DFT results

Compound; Symmetry; Case; Method; Remark; Highest phonon wavenumber at q = 0 (without LO–TO splitting) [cm-1]
K2GeClBr3; Immm; using the Rb2GeClBr3 cell parameters; MACE-MPA-0 (machine-learned potential); without LO-TO splitting; 118
ScCa2BiO6; R3; +1.12% shear, axes [0001] and [11-20]; DFT-PBEsol; without LO-TO splitting; 653
PbZn3Se2Te2; R3m; -; DFT (r2SCAN); without LO-TO splitting; 200
ZnCdSe2; P4/mmm; -; PET-OMat-S (machine-learned potential); without LO-TO splitting; 177
CaPtAl; P-62m; -; PET-OMAD-S (machine-learned potential); without LO-TO splitting; 332
BaYZn2Ge2; P-3m1; -; MACE-MPA-0 (machine-learned potential); without LO-TO splitting; 209
BaLa2Se3; P-3m1; -; MACE-MPA-0 (machine-learned potential); without LO-TO splitting; 161
Li2BaI4; C2/m; -; DFT (r2SCAN); without LO-TO splitting; 303
Al3BN4; P-43m; +1% (110) biaxial strain; DFT (r2SCAN); without LO-TO splitting; 778
CsRbK4Te2H2; I4/mmm; uniaxially strained by -3% along [110]; DFT (r2SCAN); without LO-TO splitting; 870
Ga3AlN3Sb; P3m1; -; DFT-PBEsol; without LO-TO splitting; 712
Ba2LaBiO6; C2/m; -4.5% uniaxial strain along [010], other dimensions held; hybrid DFT (HSE06); without LO-TO splitting; 712
Ti3Pd5; P4/mmm; -; DFT-PBEsol; without LO-TO splitting; 267
K2MgH3F; Immm; 3 GPa; DFT (r2SCAN); without LO-TO splitting; 1396
Hf3NbCN2; I4mm; -; DFT-PBEsol; without LO-TO splitting; 669
Ge9C; R3m; -; DFT-PBEsol; without LO-TO splitting; 620
Zr2Ti2PbGa; I4mm; -; DFT-PBEsol; without LO-TO splitting; 267
MgCd2HgSSe3; Pm; -; DFT (r2SCAN); without LO-TO splitting; 314
CaCo2SiSb; I4mm; -; hybrid DFT (HSE06); without LO-TO splitting; 387
Ag6TeS6; R-3m; -; hybrid DFT (HSE06); without LO-TO splitting; 335
BaSrTe2; R3m; -; DFT-PBEsol; without LO-TO splitting; 141
Ti5Ru; Cmmm; -; MACE-MPA-0 (machine-learned potential); without LO-TO splitting; 224
CrB-type ScSi; Cmcm; -3% uniaxial strain along [010], other dimensions held; CHGNet 0.3.0 (machine-learned potential); without LO-TO splitting; 273
Zr6WPt; I4/mmm; -; DFT-PBEsol; without LO-TO splitting; 201